First-principles data

With r2SCAN meta-GGA, we obtain for Cs3HgZn2F9 (P-3m1) an electron effective mass m* of 0.52 mₑ.

Calculations on Cs₅Br₂Cl₃ (No. 12) with r2SCAN+rVV10 yield an electron effective mass m* of 0.43 mₑ.

Calculations on CaSrNa₂Cl₆ (No. 146) with r2SCAN+rVV10 yield an electron effective mass m* of 0.44 mₑ.

With r2SCAN meta-GGA, we obtain for CaAg2AlF8 (P2/m) an electron effective mass m* of 29.00 mₑ.

Calculations on Ru₂CoBa₃O₉ (No. 164) with r2SCAN+U yield an electron effective mass m* of 12.00 mₑ.

Calculations on C₄H₁₆B₅NO₁₁ (No. 1) with r2SCAN+rVV10 yield an electron effective mass m* of 0.73 mₑ.

Calculations on K2Ga2As2O7 (P-3m1) with r2SCAN meta-GGA yield an electron effective mass m* of 1.70 mₑ.

Calculations on Tl₃B₁₂H₁₂Cl (No. 166) with r2SCAN meta-GGA yield an electron effective mass m* of 0.95 mₑ.

Calculations on C₁₃H₁₀Cl₅NO (No. 2) with r2SCAN+rVV10 yield an electron effective mass m* of 5.20 mₑ.

With r2SCAN+U, we obtain for TlUP₂O₈ (No. 164) an electron effective mass m* of 4.20 mₑ.

With r2SCAN meta-GGA, we obtain for La4Al2O9 (P21/c) an electron effective mass m* of 0.64 mₑ.

Calculations on PmCeCl₅ (No. 11) with r2SCAN+U yield an electron effective mass m* of 19.00 mₑ.

With r2SCAN+rVV10, we obtain for C₂₆H₂₀CoN₁₀S₂ (No. 12) an electron effective mass m* of 19.00 mₑ.

Calculations on CsRbKSb (P-3m1) with r2SCAN+rVV10 yield an electron effective mass m* of 0.20 mₑ.

With r2SCAN meta-GGA, we obtain for Zr₃Tm₄O₁₂ (No. 2) an electron effective mass m* of 1.90 mₑ.

With r2SCAN meta-GGA, we obtain for NaNpO₆As (No. 2) an electron effective mass m* of 4.40 mₑ.

With r2SCAN+rVV10, we obtain for AlNaCs₂As₂ (No. 72) an electron effective mass m* of 0.60 mₑ.

Calculations on W₃RuTl₂O₁₂ (No. 12) with r2SCAN meta-GGA yield an electron effective mass m* of 2.30 mₑ.

Calculations on Pb₃O₅C (No. 62) with r2SCAN+rVV10 yield an electron effective mass m* of 0.67 mₑ.

With r2SCAN+rVV10, we obtain for C₁₀H₁₂MoO₂S₄ (No. 2) an electron effective mass m* of 5.30 mₑ.

With r2SCAN+rVV10, we obtain for CrCsP₂Se₂S₅ (No. 5) an electron effective mass m* of 4.80 mₑ.

With r2SCAN meta-GGA, we obtain for HfHgF₆ (No. 148) an electron effective mass m* of 0.79 mₑ.

With r2SCAN+rVV10, we obtain for C22H20N6NiS4 (P-1) an electron effective mass m* of 5.60 mₑ.

With r2SCAN meta-GGA, we obtain for YSrON (No. 57) an electron effective mass m* of 0.44 mₑ.

With r2SCAN meta-GGA, we obtain for ReLa₆O₁₂ (No. 148) an electron effective mass m* of 14.00 mₑ.

With r2SCAN meta-GGA, we obtain for NaH3As2O7 (C2/m) an electron effective mass m* of 0.55 mₑ.

With r2SCAN meta-GGA, we obtain for Sr2AlTaO6 (P4/mmm) an electron effective mass m* of 0.44 mₑ.

With r2SCAN+U, we obtain for SnMnBa₂O₆ (No. 225) an electron effective mass m* of 0.45 mₑ.

With r2SCAN meta-GGA, we obtain for Ru₂CaBaO₈ (No. 148) an electron effective mass m* of 6.60 mₑ.

With r2SCAN meta-GGA, we obtain for Mo₂RuSe₄ (No. 2) an electron effective mass m* of 0.74 mₑ.

With r2SCAN+rVV10, we obtain for La₂Cs₂Te₃S (No. 156) an electron effective mass m* of 0.64 mₑ.

Calculations on Al₂GaKBr₈ (No. 148) with r2SCAN+rVV10 yield an electron effective mass m* of 0.53 mₑ.